AlMgY in Imma, no. 74; r2SCAN; density: 3.42 g/cm³; energy above competing phases: 45 meV/atom; cohesive energy: 3.46 eV/atom; states at Fermi level: 0.63 per eV per atom
V3CsTe3 in P-1, no. 2; r2SCAN+rVV10; energy of formation: -0.73 eV per atom